Calculated properties

r2SCAN gives a neutral V-on-Mn antisite (next to 6 Mn and 8 V) in TaV2Mn3 (P4/mmm) (24-atom cell) a density of states N(E) averaged over approximately EF ± 0.4 eV of 0.500 states/eV per atom.
PBEsol predicts that a substitutional Mg impurity at the Zn site (Mg_Zn) in Mn6ZnGeN2 (P4/mmm, No. 123) (1 of 4 replaced) has a density of states N(E) averaged over approximately EF ± 0.4 eV of 0.798 states/eV per atom, a spin polarisation near the Fermi level of -15.16 %, a total magnetic moment per cell of 25.4 μB and a largest atomic spin magnetic moment of 1.798 μB.
HSE06 predicts that Y2Pt4NiGa3 (C222, No. 21) has a density of states N(E) averaged over approximately EF ± 0.4 eV of 0.389 states/eV per atom.
vdW-DF2 predicts that a neutral missing Hf atom (V_Hf) in HfZrPd2Cu2Al2 (P-4m2, No. 115) (32-atom supercell) has a density of states N(E) averaged over approximately EF ± 0.4 eV of 0.506 states/eV per atom.
r2SCAN gives neutral antisite Al on the As sublattice (Al_As) (site 1 of 8) in InAl3B4As8 (Cm, No. 8) (48-atom supercell) a density of states N(E) averaged over approximately EF ± 0.4 eV of 0.077 states/eV per atom.
r2SCAN predicts that Lu substituting for La in LaTi2Rh2 (I4/mmm) (1 in 5) has a density of states N(E) averaged over approximately EF ± 0.4 eV of 0.872 states/eV per atom.
r2SCAN+SOC predicts that a substitutional Ge impurity at the Sb site (Ge_Sb) in Y2Sc2CSb2 (I4/mmm, No. 139) (1 of 10 replaced) has a density of states N(E) averaged over approximately EF ± 0.4 eV of 0.691 states/eV per atom.
r2SCAN+rVV10 predicts that HfNiSi2 (P4/nmm, No. 129) has a density of states N(E) averaged over approximately EF ± 0.4 eV of 0.571 states/eV per atom.
HSE06 predicts that a neutral missing La atom (V_La) in LaRuGe3 (I4mm, No. 107) (25-atom supercell) has a density of states N(E) averaged over approximately EF ± 0.4 eV of 0.389 states/eV per atom.
r2SCAN gives a neutral Zr-on-Ti antisite (7-fold site) in ZrTiSiGe (Pm) (32-atom cell) (remark: doubtful: the average over energy may be far from the value at the Fermi level itself, and can even change the other way) a density of states N(E) averaged over approximately EF ± 0.4 eV of 0.394 states/eV per atom.
SOGGA predicts that Ti8Al7Ge (Fmmm, No. 69) (middle pair) has a density of states N(E) averaged over approximately EF ± 0.4 eV of 0.848 states/eV per atom.
v2-sregTM predicts that a neutral missing C atom (Va_C) in TiVCSi (Pmm2, No. 25) (32-atom supercell) has a density of states N(E) averaged over approximately EF ± 0.4 eV of 0.681 states/eV per atom.
HLE17 predicts that Ta2Te5Se3 (Pm, No. 6) has a density of states N(E) averaged over approximately EF ± 0.4 eV of 0.328 states/eV per atom.
MS0 predicts that Zr3Pt2NiAl3 (P-62m, No. 189) has a density of states N(E) averaged over approximately EF ± 0.4 eV of 0.485 states/eV per atom.
PBEsol gives In6Te4Se3S (P1, No. 1) a density of states N(E) averaged over approximately EF ± 0.4 eV of 0.242 states/eV per atom.
WC predicts that Ta3V3Si2 (R32, No. 155) has a density of states N(E) averaged over approximately EF ± 0.4 eV of 1.149 states/eV per atom.
PBEsol predicts that a substitutional O impurity at the B site (O_B) in niobium diboride (P-3m1, No. 164) (1 of 36 replaced) has a density of states N(E) averaged over approximately EF ± 0.4 eV of 0.322 states/eV per atom.
r2SCAN predicts that a neutral As interstitial (As_i) in Sr2PdNi3As4 (P-4m2, No. 115) (30-atom supercell) has a density of states N(E) averaged over approximately EF ± 0.4 eV of 0.450 states/eV per atom.
r2SCAN gives body-centered cubic vanadium metal a density of states N(E) averaged over approximately EF ± 0.4 eV of 1.590 states/eV per atom.
HSE06 gives a neutral Sr interstitial (Sr_i) in SrZr2Pt2 (I4/mmm, No. 139) (25-atom supercell) (remark: doubtful: the average over energy may be far from the value at the Fermi level itself, and can even change the other way) a density of states N(E) averaged over approximately EF ± 0.4 eV of 0.469 states/eV per atom.
r2SCAN gives neutral antisite Ag on the Ca sublattice (Ag_Ca) (20-fold site) in Ca3Ag7Zn2 (C2/m, No. 12) (36-atom supercell) a density of states N(E) averaged over approximately EF ± 0.4 eV of 0.433 states/eV per atom.
MS2 gives a neutral missing Hf atom (V_Hf) in HfZrCr4 (F-43m, No. 216) (24-atom supercell) a density of states N(E) averaged over approximately EF ± 0.4 eV of 1.149 states/eV per atom.
HSE06 predicts that CrWN2 (Cm) has a density of states N(E) averaged over approximately EF ± 0.4 eV of 0.214 states/eV per atom and a largest atomic spin magnetic moment of 2.929 μB.
r2SCAN gives a neutral missing Ta atom (V_Ta) in Ta2CoAl3 (R-3m, No. 166) (24-atom supercell) a density of states N(E) averaged over approximately EF ± 0.4 eV of 0.691 states/eV per atom.
r2SCAN gives MnPtNi2N (P4/mmm, No. 123) a density of states N(E) averaged over approximately EF ± 0.4 eV of 0.708 states/eV per atom, a spin polarisation near the Fermi level of -25.09 % and a largest atomic spin magnetic moment of 3.324 μB.
PBEsol gives a substitutional Cu impurity at the Au site (Cu_Au) (next to 7 Al) in CoAu3Al6 (P3m1, No. 156) (1 of 12 replaced) a density of states N(E) averaged over approximately EF ± 0.4 eV of 0.239 states/eV per atom.
PBEsol gives Cu substituting for Co in TaRhCo4 (F-43m) (1 in 16) a density of states N(E) averaged over approximately EF ± 0.4 eV of 1.322 states/eV per atom, a spin polarisation near the Fermi level of -49.26 %, a total magnetic moment per cell of 19.57 μB and a largest atomic spin magnetic moment of 1.286 μB.
SCAN+rVV10 gives Ta substituting for Hf (6-fold site) in Hf10VSnSb4 (C2) (1 in 20) a density of states N(E) averaged over approximately EF ± 0.4 eV of 0.748 states/eV per atom.
PBEsol predicts that substitutional Ni (Ni_Mn) (site 1 of 2) in elemental manganese (P63/mmc, No. 194) (doped with 4.17% nickel) (remark: doubtful: the average over energy may be far from the value at the Fermi level itself, and can even change the other way) has a density of states N(E) averaged over approximately EF ± 0.4 eV of 1.351 states/eV per atom.
r2SCAN gives neutral antisite Ag on the Ni sublattice (Ag_Ni) in Ni2AgZnF8 (Cmmm, No. 65) (24-atom supercell) (remark: not the ground state; doubtful: the average over energy may be far from the value at the Fermi level itself, and can even change the other way) a density of states N(E) averaged over approximately EF ± 0.4 eV of 0.422 states/eV per atom and a spin polarisation near the Fermi level of -29.21 %.
PBEsol gives Y2Hf3Zn2 (R3m, No. 160) a density of states N(E) averaged over approximately EF ± 0.4 eV of 0.699 states/eV per atom.
PBEsol gives a neutral missing C atom (V_C) in CeC3O6H3 (R3m, No. 160) (26-atom supercell) a density of states N(E) averaged over approximately EF ± 0.4 eV of 0.026 states/eV per atom, a total magnetic moment per cell of 0.000 μB and a largest atomic spin magnetic moment of 0.000 μB.